Simulation summary

r²SCAN+rVV10//rev-vdW-DF2 gives atomic H on Ir (211) pre-dosed with MeCp at 1.6 nm⁻² (lateral cell area: 1.82 nm²) (remark: the same calculation in rev-vdW-DF2 missed its lab check on clean surfaces) an E_form (ref. H₂(g)) of -0.91 eV.
rev-vdW-DF2 gives WO* on Si-terminated tetragonal WSi₂(112) precovered with 16.9 Si*/nm² (lateral cell area: 1.24 nm²) (remark: this method missed its lab check on clean surfaces; the surface itself rearranges; the layer rearranges into a lower form than its reference) a formation energy with W(s), H₂O(g) and H₂(g) as reference states of -0.07 eV and a coverage-induced change in adsorption energy from the clean surface (positive if weaker) of 0.34 eV.
r2SCAN gives In-site Al near the a-Al₂O₃/a-In₃GaZn₂O₈ interface (2.3 Å into the amorphous In3GaZn2O8 from interface 1, at a site bonded to 5 O, Fermi level at the VBM of amorphous In3GaZn2O8, against fcc Al and tetragonal In) (remark: one site in one model; not checked against measurements) a defect formation energy E_f for q = +2 of -3.69 eV, a defect formation energy E_f for q = +1 of -3.69 eV and a defect formation energy E_f for q = 0 of -3.55 eV.
r2SCAN gives N_Si close to the SiO₂–Si(001) interface (2.9 Å into the Si from interface 2, at a site bonded to 4 Si, Fermi level at the VBM of Si, against N2 molecules and Si) (remark: one site in one model; not checked against measurements) a defect formation energy E_f for q = +1 of 1.44 eV, a defect formation energy E_f for q = 0 of 1.37 eV and a defect formation energy E_f for q = -1 of 2.03 eV.
RPBE//rev-vdW-DF2 predicts that CH3CHI adsorbed on Ru(0001) precovered with 1.3 PhEt per nm² (1.59 nm² cell, PhEt: ethylbenzene) (remark: the same calculation in rev-vdW-DF2 missed its lab check on clean surfaces; an adsorbed state may be short-lived) has a formation energy w.r.t. CH₄(g) + HI(g) + H₂(g) of 3.40 eV.
r2SCAN predicts that interstitial O near the monoclinic ZrO₂(001)/amorphous SiO₂ interface (2.4 Å into the monoclinic ZrO2 from interface 1, bonded to 1 O at charge +2, bonded to 1 Si + 1 Zr at charge -2, Fermi level at the VBM of monoclinic ZrO2, against O2 molecules) (remark: one site in one model; the defect moves or rebonds away from this site; not checked against measurements) has a defect formation energy E_f for q = +1 of 0.31 eV, a defect formation energy E_f for q = 0 of 0.75 eV, a defect formation energy E_f for q = -1 of 2.35 eV and a defect formation energy E_f for q = -2 of 3.69 eV.
r²SCAN+rVV10//rev-vdW-DF2 predicts that C2H5 adsorbed on Rh(111) precovered with 9.9 CO per nm² (1.01 nm² cell) (remark: the same calculation in rev-vdW-DF2 missed its lab check on clean surfaces; the slab's lower magnetic state isn't used) has a formation energy with CH₄(g) and H₂(g) as reference states of 1.42 eV and a coverage-induced change in adsorption energy from the clean surface (positive if weaker) of 0.47 eV.
HSE06 gives a germanium vacancy close to the Ge(001)/HfO₂ interface (1.8 Å inside the Ge at interface 1, the upper (001) face against HfO₂, a site bonded to 4 Ge, Fermi level at Ge VBM, with Ge as reservoir) (remark: one site in one model; the defect moves or rebonds away from this site; includes a wider rearrangement of the stack; not checked against measurements) a defect formation energy E_f for q = +4 of -2.31 eV, a defect formation energy E_f for q = +3 of -2.35 eV and a defect formation energy E_f for q = +2 of -2.31 eV.
r²SCAN+rVV10//rev-vdW-DF2 gives SiH2I adsorbed on Co/Si-terminated CoSi(100) precovered with 1.9 (EtCp) per nm² (1.56 nm² cell) (remark: the same calculation in rev-vdW-DF2 missed its lab check on clean surfaces; the slab's lower magnetic state isn't used) a formation energy w.r.t. SiH₄(g) + HI(g) + H₂(g) of -3.05 eV.
HISS gives interstitial C near the interface of SiO2 on 4H-SiC(1-100) (2.4 Å into the 4H-SiC from interface 1, bonded to 1 C + 2 Si at charge +2, bonded to 1 C + 3 Si at charge -2, Fermi level at the VBM of 4H-SiC, against graphite) (remark: one site in one model; the defect moves or rebonds away from this site; not checked against measurements) a defect formation energy E_f for q = 0 of 6.07 eV.
HSE06 (relaxed in HSE06) gives substitutional Cl at the O site in amorphous InGaZnO₄ (O site, original bond lengths 1.91 Å (Zn) and 2.16, 2.16, 2.29 Å (In), Fermi energy at the CBM, relative to ½Cl₂ and ½O₂) (remark: a learned potential made the glass; not checked against measurements; one site in one model) an E^f (q = +1) of 2.44 eV.
r²SCAN+rVV10//rev-vdW-DF2 predicts that Ni(CH2CHCH2)Cp adsorbed on Ni-terminated δ-Ni2Si(100) (axes b < a < c) precovered with 4.8 I per nm² (lateral cell area: 1.05 nm²) (remark: the same calculation in rev-vdW-DF2 missed its lab check on clean surfaces) has an E_f relative to CpNi(allyl)(g) of -0.99 eV.
r2SCAN gives an O vacancy near the interface of HfO2 on GaAs(110) (0.0 Å into the GaAs from interface 1, the upper (110) face of GaAs against HfO2, at a site bonded to 1 Ga + 1 Hf, Fermi level at the VBM of GaAs, against O2 molecules) (remark: one site in one model; not checked against measurements) a defect formation energy E_f for q = +2 of 4.73 eV, a defect formation energy E_f for q = +1 of 4.51 eV, a defect formation energy E_f for q = 0 of 4.19 eV, a defect formation energy E_f for q = -1 of 5.15 eV and a defect formation energy E_f for q = -2 of 6.15 eV.
optB88-vdW//rev-vdW-DF2 gives Ni(PF3) adsorbed on Al-terminated Ni2Al3(10-11) (remark: the same calculation in rev-vdW-DF2 missed its lab check) a formation energy ΔEf with respect to solid nickel and gaseous HF, PH₃ and H₂ of -3.30 eV.
HSE06 gives O interstitial in amorphous Ga₂O₃ (mean over 9 sites with 3 Ga around the defect's anion, Fermi level at the conduction band minimum, against ½O2) (remark: a learned potential made the glass; not checked against measurements, and a related check on crystals missed) an E^f (q = -2) of -2.30 eV.
HSE06 gives gallium vacancy near the heterointerface of pseudomorphic Al₀.₅Ga₀.₅N grown on GaN(0001) (3.5 Å into the Al0.5Ga0.5N from interface 2, the N face, (000-1), of GaN against Al0.5Ga0.5N, at a site bonded to 4 N, Fermi level at the VBM of GaN, against α-Ga) (remark: one site in one model; a broken-symmetry spin state; a hybrid's energy for a metal is a doubtful reference; not checked against measurements) a defect formation energy E_f for q = +1 of 7.31 eV.
r2SCAN gives N_O near the SiO₂/Al₀.₂₅Ga₀.₇₅N heterointerface on the polar faces (1.2 Å into the amorphous SiO2 from interface 2, the N face, (000-1), of Al0.25Ga0.75N against SiO2, at a site bonded to 2 Si, Fermi level at the VBM of Al0.25Ga0.75N, against N2 molecules and O2 molecules) (remark: one site in one model; includes a wider rearrangement of the stack; not converged with the cell's size; not checked against measurements) a defect formation energy E_f for q = +2 of 2.02 eV and a defect formation energy E_f for q = +1 of 2.12 eV.
HISS predicts that an O vacancy near the interface between amorphous HfO₂ and monolayer WSe₂, HfO₂ on top (in a-HfO₂, 5.2 Å from interface 1, site bonded to 4 Hf, EF at the monolayer WSe₂ VBM, referenced to molecular O₂) (remark: one site in one model; a nearby site is lower; a lower state of another sort isn't counted; a lower structure may be missing; not checked against measurements) has a defect formation energy E_f for q = +2 of 3.76 eV.
r2SCAN gives Ge on Si's site near the interface of HfO2/SiO2 on Si(001) (0.2 Å into the amorphous HfO2 from interface 2, the first interface of SiO2 with HfO2, at a site bonded to 4 O, Fermi level at the VBM of Si, against Ge and Si) (remark: one site in one model; not checked against measurements) a defect formation energy E_f for q = 0 of 3.81 eV.
HISS predicts that oxygen vacancy (V_O) close to the interface between amorphous HfO₂ and amorphous Al₂O₃ (a-HfO₂ side, 0.9 Å from interface 1, local coordination 1 Al + 2 Hf, Fermi level at the valence band maximum of a-HfO₂, O₂ molecule reference) (remark: one site in one model; not checked against measurements) has a defect formation energy E_f for q = 0 of 6.82 eV.
HISS predicts that Si on Hf's site near the interface of monoclinic HfO2(001) on amorphous SiO2 (3.9 Å into the monoclinic HfO2 from interface 1, at a site bonded to 7 O, Fermi level at the VBM of monoclinic HfO2, against Si and hcp Hf) (remark: one site in one model; a hybrid's energy for a metal is a doubtful reference; not checked against measurements) has a defect formation energy E_f for q = 0 of 4.33 eV, a defect formation energy E_f for q = -1 of 9.98 eV and a defect formation energy E_f for q = -2 of 15.69 eV.
HISS gives interstitial O at the interface between SiO₂ and Si₀.₇₅Ge₀.₂₅(001) strained to the Si lattice (1.7 Å into the Si0.75Ge0.25 from interface 1, bonded to 3 Si at charge +2, bonded to 2 Si at charge 0, Fermi level at the VBM of Si0.75Ge0.25, against O2 molecules) (remark: one site in one model; not checked against measurements) a defect formation energy E_f for q = +2 of -3.74 eV and a defect formation energy E_f for q = 0 of -4.63 eV.
r²SCAN+rVV10//rev-vdW-DF2 gives CH adsorbed on Al-terminated γ-TiAl(110) precovered with 15.3 Al per nm² (lateral cell area: 1.37 nm²) (remark: the same calculation in rev-vdW-DF2 missed its lab check on clean surfaces; the slab's lower magnetic state isn't used) a formation energy with CH₄(g) and H₂(g) as reference states of 1.17 eV and a coverage-induced change in adsorption energy from the clean surface (positive if weaker) of 0.42 eV.
optB88-vdW//rev-vdW-DF2 gives Co(CH₃N(CH₃)CH₂CHN(CH₃)CH₃) on the Co/Si-terminated CoSi₂(110) surface (remark: the same calculation in rev-vdW-DF2 missed its lab check) a formation energy ΔEf with respect to solid cobalt and gaseous CH₄, NH₃ and H₂ of 3.56 eV.